{"formula": "Au2SiTe4", "sg": "#121", "case": "(101) surface plane, 15.6 Å film", "xc": "r2SCAN+SOC", "E_vac − EF [eV]": 5.09}
{"formula": "IrNa2O4", "sg": "#12", "case": "(001) surface plane, 10.4 Å film", "xc": "vdW-DF-cx", "E_vac − EF [eV]": 4.24}
{"formula": "NbSi", "sg": "#198", "case": "(001) surface plane, 7.5 Å film", "xc": "r2SCAN+rVV10", "E_vac − EF [eV]": 4.04}
{"formula": "RhCr", "sg": "#65", "case": "(100) surface plane, 11.4 Å film", "xc": "vdW-DF-C09", "E_vac − EF [eV]": 4.73}
{"formula": "SnTaSSe3", "sg": "#6", "case": "free-standing 2D crystal, 2 layers", "xc": "HSE06+D3(BJ)", "remark": "doubtful", "E_vac − EF [eV]": 5.23}
{"formula": "CaMgIn", "sg": "P4/nmm", "case": "(100) surface, 4.4 Å film", "xc": "DFT-LDA", "E_vac − EF [eV]": 3.43}
{"formula": "InAg2Sr2", "sg": "#15", "case": "(010) surface plane, 6.1 Å film", "xc": "mBEEF", "E_vac − EF [eV]": 2.87}
{"formula": "Pd4WV", "sg": "#123", "case": "(101) surface plane, 10.6 Å film", "xc": "HSE06 hybrid DFT", "remark": "doubtful", "E_vac − EF [eV]": 4.52}
{"formula": "Pt5Rh", "sg": "#123", "case": "(110) surface plane, 3.9 Å film", "xc": "DFT (PBEsol)", "E_vac − EF [eV]": 5.79}
{"formula": "MoIr", "sg": "P4/mmm", "case": "(110) surface, 9.7 Å film", "xc": "r2SCAN meta-GGA", "E_vac − EF [eV]": 4.64}
{"formula": "Pt7V", "sg": "#139", "case": "(100) surface plane, 9.7 Å film", "xc": "HSE06 hybrid DFT", "remark": "doubtful", "E_vac − EF [eV]": 5.41}
{"formula": "Co2CsP2", "sg": "#139", "case": "(100) surface plane, 12.7 Å film", "xc": "DFT (PBEsol)", "E_vac − EF [eV]": 3.74}
{"formula": "AgCaGe2", "sg": "#62", "case": "(010) surface plane, 10.8 Å film", "xc": "DFT-LDA", "E_vac − EF [eV]": 3.69}
{"formula": "Ni5GeAs2", "case": "(001) film, about 11 Å thick (on the ordered crystal's own axes), with Bi for the outermost As", "xc": "DFT (PBEsol)", "E_vac − EF [eV]": 4.08}
{"formula": "Ga3CrTi4", "sg": "#139", "case": "(100) surface plane, 4.3 Å film", "xc": "DFT (PBEsol)", "E_vac − EF [eV]": 4.26}
{"formula": "NbPd", "sg": "P4/mmm", "case": "(110) surface, 5.9 Å film", "xc": "BLYP", "E_vac − EF [eV]": 4.00}
{"formula": "Al2Ag2Co", "sg": "#160", "case": "(11-20) surface plane, 7.0 Å film", "xc": "HSE06 hybrid DFT", "E_vac − EF [eV]": 4.29}
{"formula": "PdPtMg3", "case": "slab cut parallel to the (001) plane, about 9 Å thick ({110} on the underlying tetragonal axes), with Li for the outermost Mg", "xc": "DFT (PBEsol)", "E_vac − EF [eV]": 3.69}
{"formula": "AuNiMn4N2", "sg": "#187", "case": "(11-20) surface plane, 5.6 Å film", "xc": "DFT (PBEsol)", "E_vac − EF [eV]": 4.38}
{"formula": "Al3ZnSc3Ge2", "sg": "#189", "case": "(10-10) surface plane, 5.9 Å film", "xc": "DFT (PBEsol)", "remark": "doubtful", "E_vac − EF [eV]": 3.41}
{"formula": "Al3PdIr2Zr3", "case": "slab cut parallel to the (10-10) plane, about 12 Å thick (on the ordered crystal's own axes), with Ta for the outermost Zr", "xc": "r2SCAN meta-GGA", "E_vac − EF [eV]": 4.60}
{"formula": "V2GaC", "sg": "R3m", "case": "(11-20) surface, 5.8 Å film", "xc": "r2SCAN meta-GGA", "E_vac − EF [eV]": 3.75}
{"formula": "InTlSe", "case": "slab cut parallel to the (100) plane, about 11 Å thick (on the ordered crystal's own axes)", "xc": "DFT (PBEsol)", "E_vac − EF [eV]": 3.65}
{"formula": "Ga2Rh3Mn", "sg": "#164", "case": "(11-20) surface plane, 4.2 Å film", "xc": "DFT (PBEsol)", "E_vac − EF [eV]": 4.82}